Calculated properties

Within HSE06, a complex of a Fe substitutional on Ga and an O substitutional on N in wurtzite gallium nitride (space group No. 186) (charge 0, spin 2, about Cs symmetry, nucleus: Ga with 4 N at 1.92 to 1.96 Å, 3.12 Å from the atom with the most spin, mean of 2 alike) (remark: the isotropic part lacks core polarization) is found to have an A_iso(⁶⁹Ga) of 10.3 MHz and an axial hyperfine coupling constant b of ⁶⁹Ga (with A∥ = a + 2b) of 0.83 MHz.